Simulation summary

rev-vdW-DF2//r2SCAN+rVV10 predicts that the reaction N-H* + MoO2Cl2 → N-MoO2Cl* + HCl at a full inhibitor layer of butylamine (bound by BuNH2 → C4H11N*; 1.7 per nm²) on amorphous Si3N4 surface with 4.3 NH2 nm⁻² and 4.3 NH nm⁻² (1.16 nm² periodic slab model) (remark: not checked against measurements; an unconfirmed saddle; its edge-sharing tetrahedra may be unusually reactive; one patch of a glass that a learned potential made; the slab has a lower form) has a TS energy relative to separated reactants of -1.11 eV and an energy barrier with respect to the adsorbed state of 0.53 eV.
rev-vdW-DF2//r2SCAN+rVV10 predicts that the reaction Mo(NtBu)2(NMe2)2 → Mo(NtBu)(NMe2)2* + NtBu* (Mo(NtBu)2(NMe2)2 = bis(tert-butylimido)bis(dimethylamido)molybdenum) at a full inhibitor layer of butylphosphonic acid (bound by BuPO3H2 → PC4H10O3* + ½ H2; 5.4 per nm²), less one molecule per cell, on clean W(110) (1.48 nm² periodic slab model) (remark: not checked against measurements; a surface atom is drawn up, over an unknown barrier; the reference layer relaxed to a lower form; the top may be a constrained point on the way into the layer) has a TS energy relative to separated reactants of 9.05 eV and a change in transition-state energy on inhibition, inhibited minus uninhibited, most favourable site on each surface of 13.51 eV.
ωB97M-V//r2SCAN+rVV10 gives the reaction [CH3O3S]* + MoO2Cl2 → Cl* + [CH3O3S]MoO2Cl at a full inhibitor layer of methanesulfonic acid (bound by MeSO3H + OH* → CH3SO3* + H2O; 3.4 per nm²) on amorphous SiO2 film surface with an areal OH density of 4.1/nm² (1.45 nm² periodic slab model) (remark: not checked against measurements; an unconfirmed saddle; one patch of a glass that a learned potential made; the slab has a lower form) a TS energy relative to separated reactants of 0.81 eV and an energy barrier with respect to the adsorbed state of 1.49 eV.
r2SCAN+rVV10 gives the reaction RuCp2 → C10H9Ru* + H* (by C-H scission; RuCp2 = bis(cyclopentadienyl)ruthenium) at a full inhibitor layer of (dimethylamino)trimethylsilane (bound by SiMe3(NMe2) → SiC5H14N* + ½ H2; 1.9 per nm²), less one molecule per cell, on clean Ru(0001) (1.57 nm² periodic slab model) (remark: not checked against measurements; other bonds change too; the inhibitors move aside, over an unknown barrier) a TS energy relative to separated reactants of -1.95 eV, a change in transition-state energy on inhibition, inhibited minus uninhibited, most favourable site on each surface of 0.13 eV and a reaction energy from the separated reactants to the adsorbed products of -2.40 eV.
r2SCAN+rVV10 predicts that the reaction MoF6 → MoF5* + F* at a full inhibitor layer of ethanol (bound by EtOH + OH* → C2H5O* + H2O; 5.4 per nm²) on amorphous Al2O3 with 7.2 OH per nm² (1.11 nm² cell) (remark: not checked against measurements; one patch of a glass that a learned potential made; the slab has a lower form) has a TS energy relative to separated reactants of 0.18 eV, an energy barrier with respect to the adsorbed state of 0.93 eV, a change in transition-state energy on inhibition, inhibited minus uninhibited, most favourable site on each surface of 1.98 eV and a reaction energy from the separated reactants to the adsorbed products of -0.21 eV.
optB88-vdW//r2SCAN+rVV10 gives the reaction BuPO3H2 → O2P(OH)Bu* + H* (by O-H scission, on the surface's metal atoms; BuPO3H2 = butylphosphonic acid) on bare cubic TaN(100), distorted (1.54 nm² periodic slab model) (remark: r2SCAN+rVV10 missed its lab check on barriers; a structure isn't fully relaxed; its electronic state is in doubt; the ideal slab's distortion is peculiar to this cell) a TS energy relative to separated reactants of -1.78 eV.
ωB97M-V//r2SCAN+rVV10 gives the reaction O-H* + HfCp2Me2 → O-Hf(C5H5)2Me* + CH4 (HfCp2Me2 = bis(cyclopentadienyl)dimethylhafnium) at a full inhibitor layer of (dimethylamino)trimethylsilane (bound by SiMe3(NMe2) + H* → SiC3H9* + C2H7N; 2.5 per nm²) on amorphous HfO2 film surface with an areal OH density of 6.7/nm² (1.19 nm² periodic slab model) (remark: not checked against measurements; one patch of a glass that a learned potential made) a TS energy relative to separated reactants of 1.38 eV, an energy barrier with respect to the adsorbed state of 2.28 eV, a change in transition-state energy on inhibition, inhibited minus uninhibited, most favourable site on each surface of 1.72 eV, a reaction energy from the separated reactants to the adsorbed products of -0.87 eV and a reaction energy from the separated reactants to the separated products of -0.70 eV.
optB88-vdW//r2SCAN+rVV10 gives the reaction [C2H5S]* + Mo(CO)6 → [C2H5S]Mo(CO)5* + CO at a full inhibitor layer of ethanethiol (bound by EtSH → C2H5S* + ½ H2; 5.9 per nm²) on clean Mo(110) (1.54 nm² periodic slab model) (remark: not checked against measurements; from a constrained structure, not a true saddle) a TS energy relative to separated reactants of 3.64 eV and an energy barrier with respect to the adsorbed state of 4.21 eV.